Simulation summary

r2SCAN on HSE06 geometries run on wurtzite zinc oxide, (Ag_Zn–F_O) defect complex, charge +1, spin 1/2, about Cs symmetry, nucleus: Zn with 4 O at 1.95 to 1.99 Å, 3.06 Å from the atom with the most spin, mean of 2 alike finished: ⁶⁷Zn quadrupolar coupling constant CQ = -8.14 MHz, atomic spin population (Voronoi partitioning) = 0.008 electrons